Sr-Mg-Al-In compound Sr2MgAlIn2 (P1, #1)
functional: HISS
calculated band gap: 0.00 eV

Ca-Li-Sc-In compound CaLiScIn (F-43m, #216)
functional: HSE06
calculated band gap: 0.00 eV

CaCu2SiSe2Te2 (C2, #5)
functional: HSE06
calculated band gap: 1.77 eV

magnesium yttrium oxide (MgY3O) (Pmmm, #47)
functional: r2SCAN+D3(BJ)
calculated band gap: 0.00 eV

ScO2 (P-1)
functional: HSE03
calculated band gap: 0.00 eV

barium platinum oxide (Ba3PtO4) (I4/mmm, #139)
functional: AM05
calculated band gap: 1.73 eV

double perovskite Sr2AlNbO6, +4.5% uniaxial strain along [111]
functional: M08-HX
calculated band gap: 7.43 eV

rubidium indium bismuth iodide (Rb2InBiI6) (R-3, #148), -3.6% biaxial strain in the (11-20) plane
functional: HISS+SOC
remark: doubtful: the gap is so narrow that the bands may be crossed or inverted
calculated band gap: 0.08 eV